Simulation summary

chalcopyrite zinc germanium diarsenide, -1% [100] uniaxial strain by PBEsol+D3(BJ) => calculated band gap Eg 0.38 eV; vs experimental value: unstrained ZnGeAs2 (chalcopyrite, I-42d): band gap = 1.15 eV (300 K)
Ca₂AuZn₆ in P-3m1 by optB88-vdW (remark: doubtful) => average DOS within approximately ±0.2 eV of the Fermi level 0.448 states/eV per atom
MgCuP in P6₃mc by TPSS (remark: doubtful: it includes the strain energy of another functional's geometry) => total-energy difference E − E_F-43m -35.90 meV per atom
Ba₂ScO₃ in Immm, +1.5% [001] uniaxial strain by AM05 => average DOS within approximately ±0.2 eV of the Fermi level 0.135 states/eV per atom, elastic strain energy 1.411 meV per atom, uniaxial stress (tension positive) 1.737 GPa